First-principles data

Compound & Symmetry & System & Theory & Remark & Mean electron effective mass [electron masses] \\
\hline
H2Ca2O3 & P-3m1 & +0.8% strain applied along the [11-20] axis & r2SCAN+rVV10 & - & 0.52 \\
CsCaClBr2 & Cmcm & - & TASK & - & 0.86 \\
CsKTeSe & P3m1 & - & HSE06 hybrid DFT & - & 0.36 \\
Pb2HfTiO6 & P4/mmm & - & DFT (PBEsol) & doubtful & 0.73 \\
Mg3ZnHg2S4Se2 & P1 & - & PBEsol+U & - & 0.18 \\
MgCdCoAs2O8 & P1 & +1.6% biaxial (001) strain at constant perpendicular cell length & DFT (PBEsol) & doubtful & 7.36 \\
K2In2S3Te & C2 & - & AM05 & - & 0.34 \\
SbNSe & P2_1/c & (001)-plane biaxial strain: -1% & r2SCAN+D3(BJ) & doubtful & 0.68 \\
Sr3V2O8 & R-3m & +3% biaxial (0001) strain at constant perpendicular cell length & r2SCAN meta-GGA & - & 2.23 \\
Y2S2Se & Immm & constrained to the Bi2S2Se lattice & TASK & - & 0.57 \\
Ba2MnP2O8 & C2/m & (001)-plane biaxial strain: -1.6% & HSE06 hybrid DFT & - & 0.87 \\
Al6Te2Se3S & P3m1 & (0001)-plane biaxial strain: +1% & HSEsol & - & 0.43 \\
Al2Si2O7 & P2_1/m & - & AM05 & - & 0.43 \\
C7H8N4Te & P2_1 & at 3 GPa & DFT-LDA & - & 3.00 \\
Au2Ga2Se3S & Fmm2 & - & DFT (PBEsol) & - & 0.20 \\
Rb2SiAsP & Ima2 & constrained to the K2SiAsP lattice & LAK & - & 0.68 \\